Calculated properties

At the binary-encounter-Bethe (BEB) theory on G0W0 levels//ωB97X-D3(BJ) level, gaseous NFBr (name: bromofluoronitrogen) (remark: not checked against measurements) shows a Maxwellian-averaged ionization rate coefficient at an electron temperature of 2 eV of 1e-16 m³/s, a Maxwellian-averaged ionization rate coefficient at an electron temperature of 3 eV of 1e-15 m³/s, a Maxwellian-averaged ionization rate coefficient at an electron temperature of 5 eV of 7.4e-15 m³/s and a Maxwellian-averaged ionization rate coefficient at an electron temperature of 10 eV of 4.1e-14 m³/s.
According to binary-encounter-Bethe (BEB) theory on G0W0 levels//ωB97X-D3(BJ), gaseous Zr(OiPr)4 (name: tetraisopropoxozirconium) (remark: not checked against measurements) has a Maxwellian-averaged ionization rate coefficient at an electron temperature of 2 eV of 9.4e-16 m³/s, a Maxwellian-averaged ionization rate coefficient at an electron temperature of 3 eV of 8.3e-15 m³/s, a Maxwellian-averaged ionization rate coefficient at an electron temperature of 5 eV of 5.8e-14 m³/s and a Maxwellian-averaged ionization rate coefficient at an electron temperature of 10 eV of 3.1e-13 m³/s.
According to binary-encounter-Bethe (BEB) theory on G0W0 levels//ωB97X-D3(BJ), gaseous ZnEt2(NHMe2) (name: (dimethylamine)diethylzinc) (remark: not checked against measurements) has a Maxwellian-averaged ionization rate coefficient at an electron temperature of 2 eV of 8e-16 m³/s, a Maxwellian-averaged ionization rate coefficient at an electron temperature of 3 eV of 5.6e-15 m³/s, a Maxwellian-averaged ionization rate coefficient at an electron temperature of 5 eV of 3.3e-14 m³/s and a Maxwellian-averaged ionization rate coefficient at an electron temperature of 10 eV of 1.7e-13 m³/s.
At the binary-encounter-Bethe (BEB) theory on G0W0 levels//ωB97X-D3(BJ) level, gaseous AlF3(NHMe2) (name: (dimethylamine)trifluoroaluminium) (remark: not checked against measurements) shows a Maxwellian-averaged ionization rate coefficient at an electron temperature of 2 eV of 6.2e-17 m³/s, a Maxwellian-averaged ionization rate coefficient at an electron temperature of 3 eV of 9.1e-16 m³/s, a Maxwellian-averaged ionization rate coefficient at an electron temperature of 5 eV of 9.3e-15 m³/s and a Maxwellian-averaged ionization rate coefficient at an electron temperature of 10 eV of 6.7e-14 m³/s.
At the binary-encounter-Bethe (BEB) theory on G0W0 levels//ωB97X-D3(BJ) level, gaseous GeCl2(PMe3) (name: dichloro(trimethylphosphine)germanium) (remark: not checked against measurements) shows a Maxwellian-averaged ionization rate coefficient at an electron temperature of 2 eV of 9.3e-16 m³/s, a Maxwellian-averaged ionization rate coefficient at an electron temperature of 3 eV of 6.7e-15 m³/s, a Maxwellian-averaged ionization rate coefficient at an electron temperature of 5 eV of 4e-14 m³/s and a Maxwellian-averaged ionization rate coefficient at an electron temperature of 10 eV of 1.9e-13 m³/s.
At the binary-encounter-Bethe (BEB) theory on G0W0 levels//ωB97X-D3(BJ) level, gaseous SnCl2(C2H4) (name: dichloro(ethylene)tin) (remark: not checked against measurements) shows a Maxwellian-averaged ionization rate coefficient at an electron temperature of 2 eV of 5.3e-16 m³/s, a Maxwellian-averaged ionization rate coefficient at an electron temperature of 3 eV of 4.3e-15 m³/s, a Maxwellian-averaged ionization rate coefficient at an electron temperature of 5 eV of 2.7e-14 m³/s and a Maxwellian-averaged ionization rate coefficient at an electron temperature of 10 eV of 1.3e-13 m³/s.
At the binary-encounter-Bethe (BEB) theory on Hartree-Fock orbitals with an ωB97M-V threshold level, gaseous Mn(MeCp)(CO)3 (name: tricarbonyl(methylcyclopentadienyl)manganese) (remark: not checked against measurements; its ionization threshold is unsure) shows a Maxwellian-averaged ionization rate coefficient at an electron temperature of 2 eV of 8.1e-16 m³/s.
According to binary-encounter-Bethe (BEB) theory on G0W0 levels//ωB97X-D3(BJ), gaseous TiCl(NMe2) (name: chloro(dimethylamido)titanium) (remark: not checked against measurements) has a Maxwellian-averaged ionization rate coefficient at an electron temperature of 2 eV of 8.6e-16 m³/s, a Maxwellian-averaged ionization rate coefficient at an electron temperature of 3 eV of 5.3e-15 m³/s, a Maxwellian-averaged ionization rate coefficient at an electron temperature of 5 eV of 2.8e-14 m³/s and a Maxwellian-averaged ionization rate coefficient at an electron temperature of 10 eV of 1.3e-13 m³/s.
At the binary-encounter-Bethe (BEB) theory on G0W0 levels//ωB97X-D3(BJ) level, gaseous SiFCl2Br (name: bromodichlorofluorosilane) (remark: not checked against measurements) shows a Maxwellian-averaged ionization rate coefficient at an electron temperature of 2 eV of 1.9e-16 m³/s, a Maxwellian-averaged ionization rate coefficient at an electron temperature of 3 eV of 2e-15 m³/s, a Maxwellian-averaged ionization rate coefficient at an electron temperature of 5 eV of 1.6e-14 m³/s and a Maxwellian-averaged ionization rate coefficient at an electron temperature of 10 eV of 8.9e-14 m³/s.
According to binary-encounter-Bethe (BEB) theory on G0W0 levels//ωB97X-D3(BJ), gaseous Al(OAc)3 (name: tris(acetato)aluminium) (remark: not checked against measurements) has a Maxwellian-averaged ionization rate coefficient at an electron temperature of 2 eV of 2.5e-16 m³/s, a Maxwellian-averaged ionization rate coefficient at an electron temperature of 3 eV of 2.8e-15 m³/s, a Maxwellian-averaged ionization rate coefficient at an electron temperature of 5 eV of 2.3e-14 m³/s and a Maxwellian-averaged ionization rate coefficient at an electron temperature of 10 eV of 1.4e-13 m³/s.
At the binary-encounter-Bethe (BEB) theory on G0W0 levels//ωB97X-D3(BJ) level, gaseous Te(SiMe3) (name: (trimethylsilyl)tellurium) (remark: not checked against measurements) shows a Maxwellian-averaged ionization rate coefficient at an electron temperature of 2 eV of 1.2e-15 m³/s, a Maxwellian-averaged ionization rate coefficient at an electron temperature of 3 eV of 7.1e-15 m³/s, a Maxwellian-averaged ionization rate coefficient at an electron temperature of 5 eV of 3.7e-14 m³/s and a Maxwellian-averaged ionization rate coefficient at an electron temperature of 10 eV of 1.6e-13 m³/s.
According to binary-encounter-Bethe (BEB) theory on G0W0 levels//ωB97X-D3(BJ), gaseous Si(SiH3)F3 (name: trifluoro(silyl)silane) (remark: not checked against measurements) has a Maxwellian-averaged ionization rate coefficient at an electron temperature of 2 eV of 7.3e-17 m³/s, a Maxwellian-averaged ionization rate coefficient at an electron temperature of 3 eV of 9e-16 m³/s, a Maxwellian-averaged ionization rate coefficient at an electron temperature of 5 eV of 8.1e-15 m³/s and a Maxwellian-averaged ionization rate coefficient at an electron temperature of 10 eV of 5.3e-14 m³/s.
According to binary-encounter-Bethe (BEB) theory on G0W0 levels//ωB97X-D3(BJ), gaseous P2H4 (name: diphosphane) (remark: not checked against measurements) has a Maxwellian-averaged ionization rate coefficient at an electron temperature of 2 eV of 3.6e-16 m³/s, a Maxwellian-averaged ionization rate coefficient at an electron temperature of 3 eV of 2.8e-15 m³/s, a Maxwellian-averaged ionization rate coefficient at an electron temperature of 5 eV of 1.7e-14 m³/s and a Maxwellian-averaged ionization rate coefficient at an electron temperature of 10 eV of 7.8e-14 m³/s.
At the binary-encounter-Bethe (BEB) theory on G0W0 levels//ωB97X-D3(BJ) level, gaseous ZrH(NHMe)3 (name: hydridotris(methylamido)zirconium) (remark: not checked against measurements) shows a Maxwellian-averaged ionization rate coefficient at an electron temperature of 2 eV of 1e-15 m³/s, a Maxwellian-averaged ionization rate coefficient at an electron temperature of 3 eV of 6.8e-15 m³/s, a Maxwellian-averaged ionization rate coefficient at an electron temperature of 5 eV of 3.8e-14 m³/s and a Maxwellian-averaged ionization rate coefficient at an electron temperature of 10 eV of 1.8e-13 m³/s.
According to binary-encounter-Bethe (BEB) theory on G0W0 levels//ωB97X-D3(BJ), gaseous MoF (name: molybdenum monofluoride) (remark: not checked against measurements) has a Maxwellian-averaged ionization rate coefficient at an electron temperature of 2 eV of 6.1e-16 m³/s, a Maxwellian-averaged ionization rate coefficient at an electron temperature of 3 eV of 3.5e-15 m³/s, a Maxwellian-averaged ionization rate coefficient at an electron temperature of 5 eV of 1.6e-14 m³/s and a Maxwellian-averaged ionization rate coefficient at an electron temperature of 10 eV of 6.6e-14 m³/s.
At the binary-encounter-Bethe (BEB) theory on G0W0 levels//ωB97X-D3(BJ) level, gaseous SiCl2(OMe2) (name: dichloro(dimethyl ether)silicon) (remark: not checked against measurements) shows a Maxwellian-averaged ionization rate coefficient at an electron temperature of 2 eV of 6.2e-16 m³/s, a Maxwellian-averaged ionization rate coefficient at an electron temperature of 3 eV of 4.5e-15 m³/s, a Maxwellian-averaged ionization rate coefficient at an electron temperature of 5 eV of 2.7e-14 m³/s and a Maxwellian-averaged ionization rate coefficient at an electron temperature of 10 eV of 1.4e-13 m³/s.